Computed values

When an O vacancy in amorphous In-Zn oxide (In:Zn = 1:1) (162-atom sample no. 6, Fermi level at the conduction band minimum, against ½O2) is calculated with DFT (r2SCAN) (remark: a learned potential made the glass; not checked against measurements; the neutral vacancy may ionise in a larger cell), the formation energy at the most stable site (charge 0) is 2.49 eV.

We ran PBEsol on r2SCAN+rVV10 geometries on a shorted capacitor of polar (Pca21) Hf0.5Zr0.5O2 (001) between RhAl(110) electrodes (8 cation planes thick, ordered alloy, CsCl-type RhAl strained to fit the film, abrupt single-domain model, polarization counted from cubic fluorite, polarized from bottom to top, with one O moved from the film's outermost layer into the electrode at the top interface, one per 79 Å², neutral cell) (remark: not checked against measurements; an electrode reconstructed; the defect is spread over several sites; an unfinished lab check has two electrodes in the wrong order) and found that its energy to move that O into the electrode is 2.89 eV.

We ran scalar-relativistic MP2 on an isolated pair of neutral Ni and Pt atoms (lowest electronic state found, classical scattering by the repulsive part of the potential, by centre-of-mass energy) (remark: not checked against measurements; less sure, as one determinant describes the pair poorly; far from CCSD(T), as second order isn't enough) and found that its momentum-transfer cross section (at 100 eV) is 4.20 Å².

We ran TASK on missing O atom with H added, near the boundary of amorphous Al2O3 on amorphous In3GaZn2O8 (d_int = 2.6 Å (in a-In3GaZn2O8, from interface #1)) (remark: one site in one model; a metastable level in HSE06; the glass itself may hold the carrier; the passivant doesn't stay bonded at the defect; the same calculation in HSE06 missed its lab check) and found that its transition level above valence band of amorphous In3GaZn2O8 (+2/+1) is 0.63 eV.

When wet-chemical Si-Ge bond oxidation in SiGe (Si(GeH3)(OH)2-GeH3 cluster) by aqueous H2O2 containing HCl (3 extra waters included explicitly, relative to the preassociated etchant at 1 M, multistep oxidation path) is calculated with PBE0-D3(BJ)/SMD//B3LYP-D4 (remark: this method missed its lab check; ωB97M-V's barriers for Ge and SiGe are far above those from measured etch rates), the Gibbs energy barrier at 25 °C (largest rise from the reactants or any minimum reached first) is 78.8 kJ/mol and the log10 of the Eyring rate per bond in s⁻¹ (25 °C, 1 mol/L of preassociated etchant) is -1.0.

When an isolated pair of neutral Mg and Se atoms (lowest electronic state found, spin-unrestricted) is calculated with scalar-relativistic r2SCAN, the expectation value of S² (0.5 Å apart) is 0.00, the expectation value of S² (0.6 Å apart) is 0.00, the expectation value of S² (0.7 Å apart) is 0.00, the expectation value of S² (0.8 Å apart) is 0.00, the expectation value of S² (0.9 Å apart) is 0.00 and the expectation value of S² (1 Å apart) is 0.00.

We ran transition-state theory on ωB97M-V//r2SCAN+rVV10 on the reaction O-H* + Hf(OiPr)4 → O-Hf(OiPr)3* + iPrOH (Hf(OiPr)4 = tetraisopropoxohafnium) on amorphous Ta2O5 with 4.7 OH per nm² (1.27 nm² cell, gas at 10 Pa) (remark: r2SCAN+rVV10 missed its lab check on sticking probabilities; an upper limit; no saddle was found; one patch of a glass that a learned potential made; the path is probably at a poor site; the slab has a lower form) and found that its log10 of the reaction probability per collision (250 °C) is 0.0.

When a gain peak (mostly the bend of NH bonded to two Si; the lower in wavenumber of 2 such) in the infrared difference spectrum (after less before, reacting groups only, field normal to the surface, 20 cm-1 line width) of the step N-H* + SiMe2(NMe2)2 → N-SiMe(NMe2)2* + CH4 on (0001) surface of β-Si3N4 bearing 6.0 NH2 and 6.0 NH per square nanometer (A_cell = 1.5 nm²) is calculated with r2SCAN+rVV10 (remark: not checked against measurements; the product may have lower forms), the infrared intensity gained (per cell, as that of one line of the same height) is 79 km/mol.